- Nb3B2 (space group P4/mbm, no. 127), P replacing B, 1 in 12: DFT (LDA) density of electronic states g(E) within roughly 0.4 eV on either side of the Fermi level 0.297 states/eV per atom
- SnGePAs (space group Cm, no. 8), neutral Ge self-interstitial, 36-atom cell: DFT (PBE) density of electronic states g(E) within roughly 0.4 eV on either side of the Fermi level 0.278 states/eV per atom
- dilithium cuprate (space group Immm, no. 71), neutral O-site vacancy, 25-atom cell: DFT (PBE) (remark: doubtful) density of electronic states g(E) within roughly 0.4 eV on either side of the Fermi level 0.328 states/eV per atom
- WReO6 (space group P4/mmm, no. 123): DFT (r2SCAN) density of electronic states g(E) within roughly 0.4 eV on either side of the Fermi level 0.165 states/eV per atom
- MnCoNi6 (space group P4/mmm, no. 123), neutral Co-site vacancy, 32-atom cell: DFT (PBE) density of electronic states g(E) within roughly 0.4 eV on either side of the Fermi level 1.184 states/eV per atom, spin polarisation near the Fermi level -44.00 %, total spin magnetic moment of the cell 34.22 μB, largest atomic spin magnetic moment 3.267 μB
- Hf2Ti3CN4 (space group R-3m, no. 166), B replacing N (next to 3 Hf and 3 Ti), 8.33% B: DFT (r2SCAN) density of electronic states g(E) within roughly 0.4 eV on either side of the Fermi level 0.314 states/eV per atom
- rock-salt zirconium(IV) carbide: WC density of electronic states g(E) within roughly 0.4 eV on either side of the Fermi level 0.166 states/eV per atom
- Hf5Ga3 (space group P63/mcm, no. 193), Ge replacing Ga, 16.7% Ge: AM05 density of electronic states g(E) within roughly 0.4 eV on either side of the Fermi level 0.633 states/eV per atom
- OsRu3B8 (space group Amm2, no. 38), neutral Ru-site vacancy (site 2 of 2), 36-atom cell: DFT (LDA) density of electronic states g(E) within roughly 0.4 eV on either side of the Fermi level 0.217 states/eV per atom
- IrTe2 (space group C2/m): LDA (VWN) density of electronic states g(E) within roughly 0.4 eV on either side of the Fermi level 0.283 states/eV per atom
- GeSi3C3Sn (space group Cm, no. 8), neutral Ge-site vacancy, 32-atom cell: DFT (r2SCAN) density of electronic states g(E) within roughly 0.4 eV on either side of the Fermi level 0.098 states/eV per atom
- TaNb3O8 (space group Cmmm, no. 65), neutral O-site vacancy (site 1 of 3), 24-atom cell: DFT (r2SCAN) (remark: doubtful: the average over energy may be far from the value at the Fermi level itself, and can even change the other way) density of electronic states g(E) within roughly 0.4 eV on either side of the Fermi level 0.232 states/eV per atom
- Cu2Sb-type MnAlGe (space group P4/nmm), neutral Al-on-Mn antisite, 24-atom cell: DFT (PBEsol) density of electronic states g(E) within roughly 0.4 eV on either side of the Fermi level 0.512 states/eV per atom, spin polarisation near the Fermi level -30.18 %, total spin magnetic moment of the cell 11.35 μB, largest atomic spin magnetic moment 1.974 μB
- K2Bi3Pb (space group R-3m, no. 166): vdW-DF-cx (remark: doubtful: the k-mesh, or the interpolation on it, may be too coarse) density of electronic states g(E) within roughly 0.4 eV on either side of the Fermi level 0.379 states/eV per atom
- Li3TlTe3 (space group Pm-3m), Hg substituting for Tl, 1 in 4: DFT (r2SCAN) (remark: doubtful: the average over energy may be far from the value at the Fermi level itself, and can even change the other way) density of electronic states g(E) within roughly 0.4 eV on either side of the Fermi level 0.359 states/eV per atom
- Li2AgAl (space group F-43m, no. 216), Zn replacing Al, 1 in 8: DFT (LDA) density of electronic states g(E) within roughly 0.4 eV on either side of the Fermi level 0.327 states/eV per atom
- NbMoSe4 (space group P-6m2, no. 187), neutral Nb antisite on the Mo site, 24-atom cell: PBE+rVV10L (remark: doubtful) density of electronic states g(E) within roughly 0.4 eV on either side of the Fermi level 0.530 states/eV per atom
- trivanadium silicide (space group P42/mmc, no. 131), Ta replacing vanadium (next to 4 Si and 10 V), under +1.5% of biaxial strain in the (001) plane, 4.17% Ta: DFT (r2SCAN) (remark: doubtful) density of electronic states g(E) within roughly 0.4 eV on either side of the Fermi level 1.073 states/eV per atom
- ZrTiV2Si8 (space group C222): DFT (PBEsol) density of electronic states g(E) within roughly 0.4 eV on either side of the Fermi level 0.338 states/eV per atom, alloy formation enthalpy from the F222 parent compounds TiVSi4 and ZrVSi4 3.589 meV atom⁻¹
- In3AsSb2 (space group P3m1, no. 156), Pb replacing In (next to 3 As and 1 Sb), 16.7% Pb: DFT (PBE) density of electronic states g(E) within roughly 0.4 eV on either side of the Fermi level 0.161 states/eV per atom
- TaSTe (space group P-6m2), Nb substituting for Ta (next to 6 Te), 25% Nb: DFT (r2SCAN) (remark: doubtful) density of electronic states g(E) within roughly 0.4 eV on either side of the Fermi level 0.801 states/eV per atom
- Sc2NiAl3 (space group P-3m1): DFT (PBEsol) density of electronic states g(E) within roughly 0.4 eV on either side of the Fermi level 0.396 states/eV per atom, G_Hill 36.10 GPa, Young's modulus (Voigt–Reuss–Hill average) 96.13 GPa, maximum phonon frequency at Γ (simulation cell) 376.1 cm-1, free-carrier plasma energy averaged over all directions 3.556 eV, Drude ħω_p (ab-plane component) 2.627 eV
- germanium monoarsenide (space group P4/mmm, no. 123): DFT (PBE) density of electronic states g(E) within roughly 0.4 eV on either side of the Fermi level 0.416 states/eV per atom, mixing enthalpy (reference states: Ge and As, both in space group Pm-3m) -53.58 meV atom⁻¹
- pentatantalum trisilicide (space group Fmmm, no. 69): DFT (LDA) density of electronic states g(E) within roughly 0.4 eV on either side of the Fermi level 0.378 states/eV per atom
- SnGe2 (space group P3m1, no. 156), neutral F interstitial, 24-atom cell: DFT (PBE) density of electronic states g(E) within roughly 0.4 eV on either side of the Fermi level 0.146 states/eV per atom
- AuCuSn2 (space group P3m1), In substituting for Sn (site 1 of 6), 16.7% In: DFT (PBEsol) density of electronic states g(E) within roughly 0.4 eV on either side of the Fermi level 0.336 states/eV per atom
- yttrium monobromide (space group P-3m1, no. 164): rVV10 density of electronic states g(E) within roughly 0.4 eV on either side of the Fermi level 1.000 states/eV per atom
- PtSe (space group P42/mmc, no. 131), Sb replacing Se, 1 in 16: DFT (PBEsol) density of electronic states g(E) within roughly 0.4 eV on either side of the Fermi level 0.413 states/eV per atom
- CoCuAl2 (space group P4/mmm, no. 123): PW91 density of electronic states g(E) within roughly 0.4 eV on either side of the Fermi level 0.407 states/eV per atom, spin polarisation near the Fermi level -1.13 %, largest atomic spin magnetic moment 0.462 μB
- marcasite-type copper diselenide, neutral Se antisite on the Cu site, 24-atom cell: DFT (PBEsol) density of electronic states g(E) within roughly 0.4 eV on either side of the Fermi level 0.415 states/eV per atom
- CaCu5-type LaCu5, Au replacing Cu (8-fold site), 10% Au: LDA (VWN) density of electronic states g(E) within roughly 0.4 eV on either side of the Fermi level 0.588 states/eV per atom
- orthorhombic lanthanum titanium trioxide: DFT (PBE) density of electronic states g(E) within roughly 0.4 eV on either side of the Fermi level 0.432 states/eV per atom